Simulation summary

AuGaSe2 (space group I-42m) by PBEsol => conduction-band effective mass 0.46 m_0
K2PtSb2 (space group Cmcm) by SCAN+rVV10 => conduction-band effective mass 0.18 m_0
BaSrYTaO6 (space group I-4, no. 82) by PBEsol (remark: doubtful) => conduction-band effective mass 0.82 m_0
BiSb3O2S4 (space group Cm, no. 8) by r2SCAN => conduction-band effective mass 0.47 m_0
ordered Cs0.25Rb0.25K0.5NaSe (space group I4mm, no. 107) by PBEsol => conduction-band effective mass 0.24 m_0
ordered WS1.5Te0.5 (space group C2/m, no. 12) by HSE06+D3(BJ) => conduction-band effective mass 0.53 m_0
ordered Mg0.4Cd0.6Se0.8Te0.2 (space group Cm, no. 8) by PBEsol => conduction-band effective mass 0.10 m_0
Ba3PbMg2F12 (space group Amm2, no. 38) by PBEsol => conduction-band effective mass 1.49 m_0
FeAsO4 (space group Pmn2_1, no. 31) by PBEsol (remark: not the ground state; doubtful: the gap is so narrow that the bands may be inverted) => conduction-band effective mass 2.62 m_0
Cs2CuAs (space group Cmcm, no. 63) by SCAN => conduction-band effective mass 0.44 m_0
NaAsS2 (space group C2/c, no. 15) by r2SCAN => conduction-band effective mass 0.40 m_0
Al3InPAsSb2 (space group Amm2) by r2SCAN => conduction-band effective mass 0.21 m_0
CdSn5TeS5 (space group Cm) by r2SCAN => conduction-band effective mass 0.23 m_0
Rb2GeBr2I2 (space group I4/mmm, no. 139) by TM => conduction-band effective mass 0.21 m_0
RhClI2 (space group C2/m, no. 12), ultrathin sheet, 1L nanosheet by r2SCAN+D3(BJ) => conduction-band effective mass 1.75 m_0
ordered Sn0.25Ge0.5Si0.25Se1.75S0.25 (space group P1, no. 1) by r2SCAN => conduction-band effective mass 0.90 m_0